Calculated properties

With HSE06 hybrid DFT, we obtain for the chlorine-on-oxygen substitutional defect in InGaZnO4 (amorphous, 270 K/ps cooling) (Fermi level at the CB minimum, reservoirs ½Cl2 and ½O2) (remark: a learned potential made the glass; not checked against measurements) a standard deviation over sites of the formation energy (charge +1) of 0.74 eV.